Calculated properties

Within SOGGA11, a neutral As-on-Ga antisite (site 6 of 8) in Ga8P2As3Sb3 (Pm) (32-atom cell, from the pure elements) (remark: doubtful: it includes the strain energy of another functional's geometry) is found to have a formation energy E_f of 1.67 eV.
Within DFT (PBEsol), the neutral point defect V_{Pd} (site 3 of 5) in BiPd14Zr (P4/mmm, No. 123) (32-atom supercell, referenced to the pure elements) is found to have a formation energy E_f of 1.80 eV.
Within r2SCAN+SOC, the neutral point defect V_{Mg} in Pd6NbMg (P4/mmm, No. 123) (32-atom supercell, referenced to the pure elements) (remark: doubtful: it includes the strain energy of another functional's geometry) is found to have a formation energy E_f of 3.33 eV.
The neutral point defect V_{Mg} (site 2 of 2) in HgCdMg2Te4 (I-4, No. 82) (32-atom supercell, referenced to the pure elements) was studied in DFT (PBEsol) (remark: doubtful), where its formation energy E_f equals 3.36 eV.